Simulation summary

Ba6AuP2I3 in C2/m was studied in r2SCAN+rVV10, where its unscreened plasma frequency equals 0.21 eV, its vF,rms equals 1.24 ×10⁵ m/s, its minimum plasma frequency equals 0.21 eV and its maximum Drude plasma frequency equals 0.22 eV. Within DFT-r2SCAN, CoIr2Pd in R-3m is found to have a magnitude of the Ir quadrupole coupling constant of 81.1 MHz and a highest pure quadrupole resonance frequency of iridium of 40.5 MHz. Within r2SCAN + spin-orbit coupling, FeRu3Ir4 in C2/m is found to have a local orbital moment on Fe with [0.09 0 1] as the spin quantisation axis of 0.105 μ_B. MnFeBr6 in C2/c was studied in r2SCAN + spin-orbit coupling, where its local orbital moment on Mn with [1 0 −0.81] as the spin quantisation axis equals 0.035 μ_B, its local orbital moment on Fe with [1 0 −0.81] as the spin quantisation axis equals 0.074 μ_B, its local orbital moment on Mn with [1 0 0.37] as the spin quantisation axis equals 0.027 μ_B and its local orbital moment on Fe with [1 0 0.37] as the spin quantisation axis equals 0.057 μ_B. InAl2As3 in Cc was studied in r2SCAN+rVV10 and r2SCAN, where its hole polaron effective mass equals 0.52 m_e. hexagonal dirubidium hexafluoromanganate was studied in r2SCAN+U, where its root-mean-square displacement of Rb along one axis at 0 K equals 0.052 angstrom, its root-mean-square displacement of Mn along one axis at 0 K equals 0.044 angstrom and its root-mean-square displacement of F along one axis at 0 K equals 0.070 angstrom. Within DFT-r2SCAN, SrYMnS4 in P-1 is found to have a magnetization M of 0.0 μB per atom. Within r2SCAN with HSE06 band edges, the point defect F(O) in LaZnSbO in P4/nmm (in the growth that favours it most) (remark: further charges may be stable) is found to have a ΔHf (EF = E_VBM + Eg/2) of 0.15 eV.